Calculated properties

Rb$_{2}$BaNpO$_{5}$ (Immm) / r2SCAN meta-GGA / modulus of the Np atomic spin moment with SO coupling: 0.93 μ_B
BiIn$_{2}$Te$_{4}$ (I4/m) / r2SCAN+rVV10 / modulus of the Bi atomic spin moment with SO coupling: 0.39 μ_B
NiPtBi (P-3m1) / r2SCAN+rVV10 / modulus of the Ni atomic spin moment with SO coupling: 0.40 μ_B / total spin mag. moment incl. SO coupling: 0.37 μB per formula unit
MnGeTeO6 (P-31c) / r2SCAN+U / modulus of the Mn atomic spin moment with SO coupling: 4.35 μ_B
Ti2CoIr2CuIn2 (P-4m2) / r2SCAN meta-GGA / modulus of the Co atomic spin moment with SO coupling: 1.67 μ_B
Cs6NpO6 (R-3) / r2SCAN meta-GGA / modulus of the Np atomic spin moment with SO coupling: 0.97 μ_B / total spin mag. moment incl. SO coupling: 0.95 μB per formula unit
Ti$_{4}$FeIr$_{5}$ (P4/mmm) / r2SCAN meta-GGA / modulus of the Fe atomic spin moment with SO coupling: 3.11 μ_B / total spin mag. moment incl. SO coupling: 4.08 μB per formula unit
Sc$_{2}$CrIrO$_{8}$ (Cmmm) / r2SCAN meta-GGA / modulus of the Cr atomic spin moment with SO coupling: 1.21 μ_B / modulus of the Ir atomic spin moment with SO coupling: 0.58 μ_B
KCuMnTe$_{3}$ (P2$_{1}$/m) / r2SCAN+rVV10 / modulus of the Mn atomic spin moment with SO coupling: 3.81 μ_B / total spin mag. moment incl. SO coupling: 3.30 μB per formula unit
Yb$_{2}$W$_{2}$C$_{3}$ (C2/m) / r2SCAN meta-GGA / modulus of the Yb atomic spin moment with SO coupling: 0.23 μ_B / total spin mag. moment incl. SO coupling: 0.43 μB per formula unit
BiPuO$_{4}$ (I4$_{1}$/amd) / r2SCAN meta-GGA / modulus of the Pu atomic spin moment with SO coupling: 3.03 μ_B / total spin mag. moment incl. SO coupling: 2.87 μB per formula unit
Na2PuGeS4 (P2/m) / r2SCAN meta-GGA / modulus of the Pu atomic spin moment with SO coupling: 3.83 μ_B